{"formula": "PbO", "case": "sheet, +3% uniaxial strain in its plane, at right angles to a shortest lattice vector", "xc": "hybrid DFT (HSE06)", "calculated bandgap [eV]": 3.39}
{"formula": "beta-NaFeO2-type magnesium silicon nitride", "case": "[001], [010] shear strain component = +2.4%", "xc": "WC", "hole effective mass (harmonic mean over directions) [m0]": 1.374}
{"formula": "TiTaRu₂", "sg": "P4/mmm", "case": "[100], [001] shear strain component = +4.5%", "xc": "DFT-PBEsol", "DOS within ~0.2 eV of E_F [states/eV per atom]": 0.771, "Fermi velocity averaged over the Fermi surface [10⁵ m/s]": 3.238, "strain energy [meV/atom]": 8.860, "shear stress τ [GPa]": 4.273}
{"formula": "wurtzite manganese mononitride", "xc": "DFT-PBEsol", "DOS within ~0.2 eV of E_F [states/eV per atom]": 0.789, "Fermi velocity averaged over the Fermi surface [10⁵ m/s]": 2.752, "near-E_F spin polarization [%]": -39.16, "maximum local spin moment [μ_B]": 1.276, "observed": "MnN (θ, tetragonally distorted rocksalt, I4/mmm): ordered moment 3.3 μB (for Mn, 298 K, neutron powder diffraction)"}